{"formula": "KF (100)/RbAlF4 (111), coincidence cell 2", "xc": "r2SCAN+rVV10", "separation work [J m-2]": 0.392, "minimum atom–atom distance between film and substrate [angstrom]": 2.51, "interfacial dipole shift [eV]": -0.804}
{"formula": "R-3m SmSI(0001) on P63mc AlN(10-10)", "xc": "r2SCAN+rVV10", "separation work [J m-2]": 0.293, "minimum atom–atom distance between film and substrate [angstrom]": 3.14, "interfacial dipole shift [eV]": -0.438}
{"formula": "ErAs (100)/BaZrO3 (100)", "xc": "r2SCAN+rVV10", "remark": "this method failed a lab check: work of separation", "separation work [J m-2]": 1.41}
{"formula": "LaSb (100)/YP (100)", "xc": "r2SCAN+rVV10", "separation work [J m-2]": 0.694, "minimum atom–atom distance between film and substrate [angstrom]": 3.10, "ΔΦ (LaSb relative to YP) [eV]": -0.247}
{"formula": "cubic TaN (100)/CaSc2O4 (001)", "xc": "r2SCAN+rVV10", "remark": "this method failed a lab check: work of separation", "separation work [J m-2]": 2.05}
{"formula": "KCl (110)/RbTmS2 (10-14)", "xc": "r2SCAN+rVV10", "separation work [J m-2]": 0.330, "minimum atom–atom distance between film and substrate [angstrom]": 2.89, "interfacial dipole shift [eV]": -0.379}
{"formula": "WC (11-20)/Ti (0001)", "xc": "r2SCAN+rVV10", "separation work [J m-2]": 6.19, "minimum atom–atom distance between film and substrate [angstrom]": 2.24, "ΔΦ (WC relative to Ti) [eV]": 0.0423}
{"formula": "Ba3P2O8 (0001)/CaMg2N2 (0001)", "xc": "r2SCAN+rVV10", "separation work [J m-2]": 0.448, "minimum atom–atom distance between film and substrate [angstrom]": 2.12, "interfacial dipole shift [eV]": -2.32}
{"formula": "R-3m PdCoO2(01-12) on F-43m AlSb(110)", "xc": "r2SCAN+rVV10", "remark": "this method failed a lab check: work of separation", "separation work [J m-2]": 1.82}
{"formula": "LiF (001)–Pt (001) interface", "xc": "r2SCAN+rVV10", "remark": "this method failed a lab check: a work of adhesion's change between two substrates", "ideal work of separation (W_sep) [J m-2]": 0.470, "interfacial work of adhesion (bounded above by 2γ of the metal) [J m-2]": 0.470, "Young contact angle θ_Y [deg]": 144}
{"formula": "Fm-3m YH2(111) on P63/mmc BN(0001)", "xc": "r2SCAN+rVV10", "remark": "this method failed a lab check: work of separation", "separation work [J m-2]": 0.314}
{"formula": "Ag (111)/CdF2 (111)", "xc": "r2SCAN+rVV10", "remark": "this method failed a lab check: work of separation", "separation work [J m-2]": 0.732}